Calculated properties

compound, case, method, remark, result
amorphous In-Zn oxide (In:Zn = 5:1), metal atom (of those within 4 Å) whose 1s level changes most at an O vacancy (charge +2), HSE06 ΔSCF on r2SCAN geometries, not checked against measurements; a learned potential made the glass; some sites aren't minima in HSE06; some sites include a lasting rearrangement of the glass, scatter (1σ) of the core-level In 3d binding-energy shift (over 28 sites where that is In) 0.30 eV
amorphous In2O3, nearest metal to an H on metal at an O vacancy holding one H (charge -1; with two electrons trapped on metals), r2SCAN ΔSCF, not checked against measurements; a learned potential made the glass; most sites may ionize in a larger cell; some sites aren't minima in HSE06; some sites include a lasting rearrangement of the glass; most sites are probably less stable than at charge +1, scatter (1σ) of the core-level In 3d binding-energy shift (over 9 sites where that is In) 0.21 eV